Simulation summary

Q: What does B2GP-PLYP-D3(BJ)//ωB97X-D3(BJ) give for the F⁻ + SnF₂⁺ ion-pair channel of gas-phase SnF₃ under electron impact (remark: not checked against measurements)?
A: The thermodynamic threshold energy at 0 K is 10.25 eV.

Task: estimate the B2GP-PLYP-D3(BJ)//ωB97X-D3(BJ) result for the gas-phase reaction e + InF₂(OH) → OH⁺ + InF₂ + 2e (remark: not checked against measurements).
Answer: thermodynamic threshold energy at 0 K 16.31 eV